DFT-r2SCAN run on m-HfO2, fluorine substitutional on oxygen adjacent to a fluorine substitutional on oxygen, defect charge 0, O site with CN = 3, host d(O–Hf) = 2.04–2.14 Å finished: QTAIM charge of a single Hf atom 1.7 Å away from the defect centre = 2.35 e, O Bader charge averaged over 2 atoms located 2.4 Å from the center of the defect = -1.33 e, QTAIM charge of a single Hf atom 2.4 Å away from the defect centre = 2.69 e, QTAIM charge of a single Hf atom 2.6 Å away from the defect centre = 2.34 e, QTAIM charge of a single O atom 2.7 Å away from the defect centre = -1.36 e, QTAIM charge of a single Hf atom 2.7 Å away from the defect centre = 2.66 e